{"compound": "amorphous SiO2 with 1.4 free OH per nm²", "system": "etch step (*O)2SiF2 + HF(g) → (*O)SiF3 + *OH (HF breaking the Si-O back bond; once the site has reacted with 1 HF), at the Si that starts bonded to F at 1.58, F at 1.58, O at 1.59 and O at 1.60 Å, whose 1.60 Å bond breaks, 1.45 nm² cell", "method": "r²SCAN+rVV10", "remark": "one patch of a glass that a learned potential made; one site of one small amorphous model; the surface is metastable, as it has a lower form; charges from the smooth valence density", "total Bader charge Q of the gas-derived atoms in the TS structure [e]": -0.09, "overall Bader (AIM) charge on the atoms of gas-phase origin with the products adsorbed on the surface [e]": -0.17}
{"compound": "(0001)-oriented β-Si3N4 covered by NH2 and NH species at respective areal densities of 6.0 and 6.0 per nm²", "system": "etch step (*N)2(*NH)Si(OH) + HF(g) → (*N)(*NH)SiF(OH) + *NH (HF breaking the Si-N back bond (to *N)), 1.50 nm² cell", "method": "r²SCAN+rVV10", "remark": "charges from the smooth valence density", "overall Bader (AIM) charge on the atoms of gas-phase origin with the products adsorbed on the surface [e]": -0.43}